{"compound": "YCu3Zn2", "space_group": "P6/mmm, No. 191", "method": "DFT-r2SCAN", "reflectivity (450 nm) [%]": 46, "reflectivity (550 nm) [%]": 65, "reflectivity (633 nm) [%]": 75, "reflectivity (650 nm) [%]": 77}
{"compound": "TaNbNi", "space_group": "Fmmm, No. 69", "method": "DFT-r2SCAN", "modulus of elasticity in shear [GPa]": 80.7, "E-modulus [GPa]": 215, "transverse contraction ratio": 0.33, "mass density [g/cc]": 11.9, "bulk modulus under hydrostatic loading [GPa]": 218, "elastic anisotropy (universal index)": 0.24}
{"compound": "Ba2ScAlS5", "space_group": "Cmc2_1, No. 36", "method": "r²SCAN+rVV10", "electron effective mass m_e* along the a direction [m_0]": 0.36, "electron effective mass along [001] [m_0]": 0.65, "conduction-band effective mass along b [m_0]": 1.7}
{"compound": "KTlFeBr5", "space_group": "C2/c, No. 15", "method": "r²SCAN+U+rVV10 shifted to the HSE06 gap", "static refractive index n(0)": 1.96, "optical permittivity ε_opt": 3.83, "real part of the complex refractive index at 589 nm": 2.13, "Δn (long-wavelength limit)": 0.109, "Δn(589 nm)": 0.184, "direct-transition absorption onset at α = 1 × 10⁴ cm⁻¹ [eV]": 2.55}
{"compound": "Mg9V10O24", "space_group": "P-1", "method": "r²SCAN+U", "K/μ": 2.28, "P-wave velocity V_P [km s⁻¹]": 8.16, "shear-wave speed c_s [km s⁻¹]": 4.29, "mean sound velocity v_m [km s⁻¹]": 4.80, "Debye characteristic temperature [K]": 651, "minimal lattice thermal conductivity (k_min) [W/m-K]": 1.9}
{"compound": "ScNi4Cu2", "space_group": "I4/mmm", "method": "DFT-r2SCAN", "interband part of Im ε(ω) at a photon energy of 0.5 eV": 101, "interband part of Im ε(ω) at a photon energy of 0.75 eV": 58, "interband part of Im ε(ω) at a photon energy of 1 eV": 51, "interband part of Im ε(ω) at a photon energy of 1.25 eV": 44, "interband part of Im ε(ω) at a photon energy of 1.5 eV": 33, "interband part of Im ε(ω) at a photon energy of 2 eV": 25}
{"compound": "K3Pu(BO3)2", "space_group": "C2/m, No. 12", "method": "DFT-r2SCAN", "calculated smallest valence-to-conduction band separation at the same k-point [eV]": 1.15, "calculated energy gap including spin-orbit interaction [eV]": 0.87}
{"compound": "Li2HgS2", "space_group": "C2/m", "method": "DFT-r2SCAN", "effective electron mass at 8° to the ab-plane normal [m_0]": 0.22, "conduction-band effective mass along b [m_0]": 1.0, "effective mass m_n* for electrons 8° away from the a axis [m_0]": 1.4}
{"compound": "ZrV6Sn4", "space_group": "R-3m", "method": "DFT-r2SCAN", "Zr 4d PDOS at E_F (states/eV/Zr atom)": 0.38, "V 3d PDOS at E_F (states/eV/V atom)": 0.67, "Sn 5s PDOS at E_F (states/eV/Sn atom)": 0.005, "Sn 5p PDOS at E_F (states/eV/Sn atom)": 0.060}
{"compound": "Eu2Sc2Sn2O", "space_group": "I4/mmm, No. 139", "method": "DFT-r2SCAN", "net magnetic moment μ [μB/atom]": 1.99}
{"compound": "Y2In3UTe6", "space_group": "C2/m, No. 12", "method": "r²SCAN+rVV10", "E_form [eV atom⁻¹]": -1.01}
{"compound": "KPtUS3", "space_group": "Cmcm, No. 63", "method": "DFT-r2SCAN", "density of states at the Fermi energy including spin-orbit interaction [per eV per atom]": 0.42}